Simulation summary

ScY2AlN4 (Cmmm) by vdW-DF-cx => hole conductivity effective mass (directional harmonic mean) 0.318 m₀
Ge3Si3N8 (#146), +2.4% biaxial strain in the (10-10) plane, other dimensions held by DFT (PBE) (remark: doubtful) => hole conductivity effective mass (directional harmonic mean) 1.323 m₀, strain energy Es 19.33 meV/atom
Cd7ZnSe8 (#156) by PW91 => hole conductivity effective mass (directional harmonic mean) 0.217 m₀
CdVO3 (Cmmm) by revTPSS (remark: doubtful) => hole conductivity effective mass (directional harmonic mean) 1.494 m₀
fluorite hafnium oxide by DFT (PBE) => hole conductivity effective mass (directional harmonic mean) 0.731 m₀
LaPtSb (#216) by WC => hole conductivity effective mass (directional harmonic mean) 0.094 m₀
InGa4AlN6 (#156) by DFT (PBE) => hole conductivity effective mass (directional harmonic mean) 0.576 m₀
alpha-HGaO2 (Pnma), +0.75% uniaxial strain along [010] by DFT (PBEsol) => hole conductivity effective mass (directional harmonic mean) 2.650 m₀, strain energy Es 0.315 meV/atom, uniaxial stress (tension positive) 1.948 GPa
CdSb2TiS6 (#146) by DFT (PBE) => hole conductivity effective mass (directional harmonic mean) 0.625 m₀
LiAgF2 (#8), -1.6% uniaxial strain along [100] by DFT (PBEsol) (remark: doubtful: the differences between the cells may be largely numerical noise or rounding) => hole conductivity effective mass (directional harmonic mean) 5.958 m₀
ottemannite tin sesquisulfide, +3% biaxial strain in the (010) plane, other dimensions held by rVV10 => hole conductivity effective mass (directional harmonic mean) 0.856 m₀, strain energy Es 7.430 meV/atom, average in-plane stress (σxx + σyy)/2 (tensile > 0) 1.429 GPa
Ag2In2GeS6 (#9), +3.38% shear strain between [010] and [001] by r2SCAN+rVV10 => hole conductivity effective mass (directional harmonic mean) 1.002 m₀
CaZn5O6 (#157) by PBE+D4 => hole conductivity effective mass (directional harmonic mean) 0.706 m₀
Al4TeSe2S (P3m1) by r2SCAN meta-GGA => hole conductivity effective mass (directional harmonic mean) 0.319 m₀
Ca2WMoO8 (#5) by GLLB-SC => hole conductivity effective mass (directional harmonic mean) 4.493 m₀
Ga4TeSe3 (#156), +0.75% shear strain between [1-100] and [0001] by DFT-LDA (remark: doubtful: the gap is so narrow that the bands may be inverted) => hole conductivity effective mass (directional harmonic mean) 0.101 m₀